Calculated properties

ordered AlSe₀.₅S₀.₅ (space group P6̄m2) was studied in LDA, where its average electron effective mass equals 0.67 m0.